First-principles data

[transition-state theory on r²SCAN+rVV10] non-crystalline SiO₂ with 4.1 surface OH groups per square nanometer, 1-hexyne adsorbed, 1.45 nm² supercell, gas pressure 10 Pa (remark: not checked against measurements; one patch of a glass that a learned potential made; the slab has a lower form): log10 of the equilibrium site occupancy (fraction of sites) by the intact molecule at 250 °C, neglecting reactions = -4.7